DFT results

We ran GLLB-SC on ScGaO₃ (R3c, #161) and found that its mean electron mass is 0.49 electron masses. When ordered Si₀.₅Ge₀.₅ (R3̄m, #166) (ε_[0001] = +0.5%, uniaxial) is calculated with DFT (r2SCAN), the mean electron mass is 0.22 electron masses.